crystal & symmetry & method & formation energy [eV per atom] & measured \\
\hline
hexagonal ScNi2Sn & #194 & r2SCAN & -0.52 & - \\
orthorhombic Sc3Rh2Si2 & #57 & r2SCAN & -1.02 & - \\
SrCaMgF6 & P-31c & r2SCAN & -4.03 & - \\
orthorhombic Fe2Ge & #62 & r2SCAN & 0.02 & - \\
monoclinic Y8RuPd2 & #12 & r2SCAN & -0.40 & - \\
monoclinic TlAgTe3 & #15 & r²SCAN+rVV10 & -0.10 & - \\
monoclinic K2TbDyTe4 & #10 & r²SCAN+rVV10 & -1.66 & - \\
monoclinic Cu3(SeO3)2Br2 & #12 & r²SCAN+rVV10 & -0.74 & - \\
cubic Ti3Te & #221 & r2SCAN & -0.33 & - \\
LuNi2B2 & C2/c & r2SCAN & -0.59 & - \\
tetragonal VPdPt6 & #123 & r2SCAN & -0.32 & - \\
orthorhombic Ir3Ga2B & #25 & r2SCAN & -0.38 & - \\
Rb3PaPo4 & Cmmm & r²SCAN+rVV10 & -0.94 & - \\
tetragonal MgMnInO4 & #91 & r²SCAN+U & -2.26 & - \\
orthorhombic V14WRu & #65 & r2SCAN & -0.10 & - \\
orthorhombic MnNp2N3 & #71 & r2SCAN & -1.40 & - \\
tetragonal Hf4Ir5Zn & #123 & r2SCAN & -0.89 & - \\
triclinic C17H11LaO11 & #2 & r²SCAN+rVV10 & -0.74 & - \\
cementite (Fe3C) & #62 & r2SCAN & 0.16 & formation enthalpy 21 kJ/mol, or 0.0544 eV/atom (298 K) \\
tetragonal CmSbS & #129 & r2SCAN & -1.55 & - \\
cubic K2LiVCl6 & #225 & r²SCAN+U & -1.92 & - \\
LaSc2Cu4Al & R-3m & r2SCAN & -0.24 & - \\
Cs2TiP2 & Ibam & r²SCAN+rVV10 & -0.84 & - \\
CeMnON & Pmc21 & r2SCAN & -1.84 & - \\
Ag13Sb2 & P-1 & r2SCAN & 0.03 & - \\
monoclinic KNpTiO5 & #15 & r2SCAN & -3.08 & - \\
monoclinic IrSi3P3 & #4 & r2SCAN & -0.50 & - \\
orthorhombic TiNi2Ga2 & #59 & r2SCAN & -0.46 & - \\
orthorhombic RbTb2CuS4 & #63 & r2SCAN & -1.93 & - \\
Sr2CuAu2 & Immm & r2SCAN & -0.54 & - \\
orthorhombic La2OTe2 & #72 & r²SCAN+rVV10 & -2.57 & - \\
tetragonal BaSrMg2Bi4 & #107 & r²SCAN+rVV10 & -0.77 & - \\